Simulation summary

Formula & Space group & Case & Method & Remark & Result \\
\hline
monoclinic IGZO (InGaZnO$_{4}$) & P2/m & Li$_\text{Zn}$ center, cation-ordered structure, total magnetic moment 1 μB for q = 0 and 0 μB for q = -1 & HSE06 + one-dimensional multiphonon theory & the carrier changes its orbital on the way; from an extrapolated curve; other routes probably dominate; near or past the s-wave limit, so it only shows fast capture; such values missed their lab check badly, and real capture can be far faster & direct multiphonon hole capture cross-section at 300 K, charge state -1 7.3e-16 cm²; direct multiphonon hole capture cross-section at 150 K, charge state -1 2.6e-16 cm²; direct multiphonon hole capture cross-section at 450 K, charge state -1 1.1e-15 cm²; direct multiphonon rate coefficient for hole capture at T = 300 K into the defect with initial charge q = -1 6e-09 cm³/s; E$_{a}$(σ$_{p}$) near 300 K, q = -1 before capture 0.03 eV \\
A-lanthana & - & H$_\text{i}$ center, M$_{tot}$ = 1 μ_B at q = 0, M$_{tot}$ = 0 μ_B at q = -1, metastable state at q = 0 & HISS + one-dimensional multiphonon theory with HSE06 coupling & one charge is never the lowest (negative U); the host also self-traps holes; other routes probably dominate; near or past the s-wave limit, so it only shows fast capture; such values missed their lab check badly, and real capture can be far faster & direct multiphonon hole capture cross-section at 300 K, charge state -1 2.1e-16 cm² \\
4H-silicon carbide & - & (F$_\text{C}$ + V$_\text{Si}$) complex, h site of C, k site of Si, net magnetization 0 μB in the -1 charge state and 1 μB in the -2 charge state, -2 charge state in a metastable structure & HISS + one-dimensional multiphonon theory with HSE06 coupling & from an extrapolated curve; such values missed their lab check badly, and real capture can be far faster & direct NMP electron capture cross section, 300 K, charge state -1 7.1e-17 cm² \\
monoclinic hafnia & P2$_{1}$/c & C$_\text{i}$ center, M$_{tot}$ = 0 μ_B at q = 0, M$_{tot}$ = 1 μ_B at q = -1, metastable state at q = 0 & HSE06 + one-dimensional multiphonon theory & one charge is never the lowest (negative U); depends on where the coupling is taken; such values missed their lab check badly, and real capture can be far faster & direct NMP electron capture cross section, 300 K, charge state 0 3.5e-15 cm²; direct NMP electron capture cross section, 150 K, charge state 0 3.4e-15 cm²; direct NMP electron capture cross section, 450 K, charge state 0 3.6e-15 cm²; direct multiphonon rate coefficient for electron capture at T = 300 K into the defect with initial charge q = 0 3.3e-08 cm³/s; local Arrhenius activation energy of the electron-capture cross-section σ$_{n}$ at about 300 K, trap charge 0 before capture 0.00 eV \\
corundum (aluminum oxide) & - & Os$_\text{Al}$ center, spin state with total moment 2 μB for defect charge +3 and 3 μB for defect charge +2 & HISS + one-dimensional multiphonon theory with HSE06 coupling & the repulsion is overstated; such values missed their lab check badly, and real capture can be far faster & direct multiphonon hole capture cross-section at 300 K, charge state +2 2.1e-22 cm² \\
germanium (Ge) & - & V$_\text{Ge}$ center, spin state with total moment 1 μB for defect charge -3 and 0 μB for defect charge -4 & HSE06 + one-dimensional multiphonon theory & depends on where the coupling is taken; such values missed their lab check badly, and real capture can be far faster & direct NMP electron capture cross section, 300 K, charge state -3 5.6e-18 cm²; direct NMP electron capture cross section, 150 K, charge state -3 1.8e-18 cm²; direct NMP electron capture cross section, 450 K, charge state -3 8.7e-18 cm²; direct multiphonon rate coefficient for electron capture at T = 300 K into the defect with initial charge q = -3 1.4e-10 cm³/s; local Arrhenius activation energy of the electron-capture cross-section σ$_{n}$ at about 300 K, trap charge -3 before capture 0.03 eV \\
monoclinic zirconium dioxide & P2$_{1}$/c & Ru$_\text{Zr}$ center, spin state with total moment 2 μB for defect charge +2 and 3 μB for defect charge +1 & DD-r²SCAN + one-dimensional multiphonon theory with HSE06 coupling & the spin is unsure; a lower electronic state was found; the host also self-traps holes; from an extrapolated curve; such values missed their lab check badly, and real capture can be far faster & direct multiphonon hole capture cross-section at 300 K, charge state +1 9.3e-19 cm² \\
zinc blende SiGe & - & Pd$_\text{Si}$ center, atomically ordered alloy, net magnetization 1 μB/cell (q = -1), 0 μB/cell (q = -2) & r²SCAN + one-dimensional multiphonon theory with HSE06 coupling & the spin is unsure; one charge would lose its carrier to a band; the carrier changes its orbital on the way; from an extrapolated curve; such values missed their lab check badly, and real capture can be far faster & direct NMP electron capture cross section, 300 K, charge state -1 4.1e-18 cm² \\
monoclinic HZO (HfZrO$_{4}$) & Pc & Mn$_\text{Hf}$ center, spin state with total moment 2 μB for defect charge +1 and 3 μB for defect charge 0 & HISS + one-dimensional multiphonon theory with HSE06 coupling & the spin is unsure; may be a broken-symmetry spin state; the host also self-traps holes; from an extrapolated curve; such values missed their lab check badly, and real capture can be far faster & direct multiphonon hole capture cross-section at 300 K, charge state 0 1.1e-14 cm² \\
gallium arsenide (GaAs) & - & (Si$_\text{Ga}$ + V$_\text{As}$) complex, spin state with total moment 0 μB for defect charge 0 and 1 μB for defect charge -1 & r²SCAN + one-dimensional multiphonon theory with HSE06 coupling & the same atoms are lower as another defect; one vibration describes it poorly; such values missed their lab check badly, and real capture can be far faster & direct NMP electron capture cross section, 300 K, charge state 0 1.1e-16 cm² \\
silicon (Si) & - & B$_\text{i}$ center, spin state with total moment 1 μB for defect charge 0 and 0 μB for defect charge -1 & HISS + one-dimensional multiphonon theory with HSE06 coupling & one charge is never the lowest (negative U); from an extrapolated curve; other routes probably dominate; such values missed their lab check badly, and real capture can be far faster & direct multiphonon hole capture cross-section at 300 K, charge state -1 9.9e-22 cm² \\
α-quartz silica & P3$_{2}$21 & Os$_\text{Si}$ center, M$_{tot}$ = 3 μ_B at q = -1, M$_{tot}$ = 2 μ_B at q = -2, metastable state at q = -1 & r²SCAN + one-dimensional multiphonon theory with HSE06 coupling & the repulsion is overstated; depends on where the coupling is taken; such values missed their lab check badly, and real capture can be far faster & direct NMP electron capture cross section, 300 K, charge state -1 2.5e-20 cm² \\
gallium nitride (GaN) & - & Ge$_\text{N}$ center, spin state with total moment 1 μB for defect charge 0 and 0 μB for defect charge -1 & HSE06 + one-dimensional multiphonon theory & other routes probably dominate; such values missed their lab check badly, and real capture can be far faster & direct NMP electron capture cross section, 300 K, charge state 0 9.8e-22 cm²; direct NMP electron capture cross section, 150 K, charge state 0 4.4e-22 cm²; direct NMP electron capture cross section, 450 K, charge state 0 2.4e-21 cm²; direct multiphonon rate coefficient for electron capture at T = 300 K into the defect with initial charge q = 0 2.6e-14 cm³/s; local Arrhenius activation energy of the electron-capture cross-section σ$_{n}$ at about 300 K, trap charge 0 before capture 0.05 eV \\
β-Si3N4 & P63/m & As on Si's site, net spin 0 μB at charge +1 and 1 μB at charge 0 & r²SCAN + one-dimensional multiphonon theory with HSE06 coupling & one charge is never the lowest (negative U); other routes probably dominate; depends on where the coupling is taken; such values missed their lab check badly, and real capture can be far faster & direct NMP electron capture cross section, 300 K, charge state +1 4e-15 cm² \\
aluminum nitride (AlN) & - & C$_\text{i}$ center, M$_{tot}$ = 2 μ_B at q = 0, M$_{tot}$ = 1 μ_B at q = -1, metastable state at q = 0 & r²SCAN + one-dimensional multiphonon theory with HSE06 coupling & the spin is unsure; depends on where the coupling is taken; such values missed their lab check badly, and real capture can be far faster & direct NMP electron capture cross section, 300 K, charge state 0 3.5e-17 cm² \\
β-gallium(III) oxide & - & (V$_\text{O}$ + V$_\text{O}$) complex, O sites with 3 Ga ligands, mean bond length 1.91 Å, and 3 Ga ligands, mean bond length 1.87 Å, net spin moment 1 μB when the charge is +1 and 0 μB when it is 0, metastable geometry at charge 0 & HSE06 + one-dimensional multiphonon theory & one charge is never the lowest (negative U); such values missed their lab check badly, and real capture can be far faster & direct NMP electron capture cross section, 300 K, charge state +1 1.3e-13 cm²; direct NMP electron capture cross section, 150 K, charge state +1 2.8e-13 cm²; direct NMP electron capture cross section, 450 K, charge state +1 7.7e-14 cm²; direct multiphonon rate coefficient for electron capture at T = 300 K into the defect with initial charge q = +1 2.8e-06 cm³/s; local Arrhenius activation energy of the electron-capture cross-section σ$_{n}$ at about 300 K, trap charge +1 before capture -0.03 eV \\